DFT results

Compound; Symmetry; System; Method; Remark; Result
Mn3Al10 intermetallic; P63/mmc; gallium-for-aluminum substitution (13-fold site), 1 out of 20; DFT-PBEsol; -; "density of states within about 0.4 eV of the Fermi level 0.521 states/eV per atom; spin polarisation near the Fermi level 8.46 %; net spin moment of the cell 3.873 μB; largest spin moment on one atom 0.868 μB"
Sr2Ni4Mg5Zn; Cmmm; -; DFT-PBEsol; -; "density of states within about 0.4 eV of the Fermi level 0.550 states/eV per atom; shear modulus (Hill average) 30.27 GPa; Young's modulus (Hill average) 76.82 GPa; highest zone-centre vibration of the computed cell 372.1 cm⁻¹; Poisson's ratio (Hill average) 0.269; longitudinal speed of sound in a polycrystal 4.737 km/s"
NbNi2Al intermetallic; P63/mmc; zinc-for-aluminum substitution, 1 out of 8; DFT (LDA); doubtful: the average over energy may be far from the value at the Fermi level itself, and can even change the other way; density of states within about 0.4 eV of the Fermi level 0.586 states/eV per atom
Sr2Cu6As5; I4/mmm; -; DFT-PBEsol; -; density of states within about 0.4 eV of the Fermi level 0.314 states/eV per atom
Pd2CuSn intermetallic; P4/mmm; neutral antisite palladium on the tin sublattice, calculated in a cell of 32 atoms; AM05; -; density of states within about 0.4 eV of the Fermi level 0.343 states/eV per atom
strontium iridium nitride (Sr3IrN3); P63/m; -; DFT-r2SCAN; -; density of states within about 0.4 eV of the Fermi level 0.587 states/eV per atom
iron gallium nitride (Fe7GaN2); Fm-3m; neutral vacant nitrogen site, calculated in a cell of 40 atoms; SCAN+rVV10; -; "density of states within about 0.4 eV of the Fermi level 0.696 states/eV per atom; spin polarisation near the Fermi level -64.32 %; largest spin moment on one atom 3.075 μB"
scandium telluride (ScTe2); C2/m; -; DFT-HSE06; -; density of states within about 0.4 eV of the Fermi level 0.263 states/eV per atom
D019 InNi3; -; bismuth-for-nickel substitution, 1 out of 18; DFT-HSE06; doubtful: the average over energy may be far from the value at the Fermi level itself, and can even change the other way; density of states within about 0.4 eV of the Fermi level 0.327 states/eV per atom
copper tin sulfide (CuSn2S4); I41/amd; -; OFR2; -; density of states within about 0.4 eV of the Fermi level 0.382 states/eV per atom
W3GeSi5; Fmm2; arsenic-for-silicon substitution (next to 1 Ge, 4 Si and 5 W), 1 out of 15; r²SCAN+D3(BJ); -; density of states within about 0.4 eV of the Fermi level 0.151 states/eV per atom
W3Mo4 intermetallic; I4/mmm; neutral vacant tungsten site (next to 4 Mo and 4 W), calculated in a cell of 35 atoms; r²SCAN+SOC; -; density of states within about 0.4 eV of the Fermi level 0.527 states/eV per atom
Sc4PtZn2Ga; R-3m; Lu substituting for Sc (8-fold site), 1 in 16; r²SCAN+SOC; -; density of states within about 0.4 eV of the Fermi level 0.506 states/eV per atom
Sc5Sb3AsS; Imm2; -; DFT-PBEsol; -; "density of states within about 0.4 eV of the Fermi level 0.281 states/eV per atom; energy of mixing from Sc5As4S and Sc5Sb4S in the Immm structure 22.27 meV/atom"
Pt3In; C2/m; neutral N interstitial, 32-atom cell; DFT-HSE06; -; density of states within about 0.4 eV of the Fermi level 0.391 states/eV per atom
LaHfAu2Ga2; Amm2; neutral Hf-on-Ga antisite, 24-atom cell; DFT-r2SCAN; -; density of states within about 0.4 eV of the Fermi level 0.568 states/eV per atom